r2SCAN+rVV10 predicts that Ti8C3N4 in P4_332, cubic has a ratio of the second-greatest to the greatest of the three principal plasma energies of 1, a share of sunlight that a flat surface absorbs of 42 %, a transmittance of daylight through a film 10 nm thick of 39 %, a plasmonic quality −ε1/ε2 at 1064 nm of 0.34, a reflectance at 1064 nm of 71 % and a contrast of the reflectance between polarisations at 1064 nm of 0 points.
DFT (r2SCAN) predicts that Er4UC4 in I4/m has a ratio of the second-greatest to the greatest of the three principal plasma energies of 0.44, a share of sunlight that a flat surface absorbs of 58 %, a transmittance of daylight through a film 200 nm thick of 0.00 %, a plasmonic quality −ε1/ε2 at 555 nm of 0.00, a reflectance at 555 nm of 38 % and a contrast of the reflectance between polarisations at 555 nm of 3 points.
r2SCAN+rVV10 gives Sc4Co7Ge6 in Im-3m, cubic (remark: only rough, in a semimetal) a ratio of the second-greatest to the greatest of the three principal plasma energies of 0.72.
DFT (r2SCAN) gives DyNiAl in P-62m, hexagonal a ratio of the second-greatest to the greatest of the three principal plasma energies of 0.57, a share of sunlight that a flat surface absorbs of 41 %, a transmittance of daylight through a film 10 nm thick of 21 %, a plasmonic quality −ε1/ε2 at 633 nm of 0.00, a reflectance at 633 nm of 52 % and a contrast of the reflectance between polarisations at 633 nm of 5 points.